low-density a-InGaZnO₄ (ρ = 5.24 g/cm³), In atom (bonded to 5 O; 2.68 Å from the defect) at interstitial H (charge -1; as a hydroxyl; nearest metals Zn at 2.5 Å, Ga at 2.5 Å, In at 2.6 Å, In at 2.7 Å and Zn at 3.0 Å) by r²SCAN (remark: not checked against measurements; a learned potential made the glass; metals trap two of the electrons, and in HSE06 such forms are almost never as stable as charge +1; includes a lasting rearrangement of the glass; without the cell's charged background, about 0.2 eV higher per unit of positive charge; with the core hole its sign may differ) -> initial-state In 1s core-level binding energy shift relative to the In average in the defect-free film 0.07 eV, initial-state In 1s core-level binding energy shift relative to the same atom in the defect-free structure 0.10 eV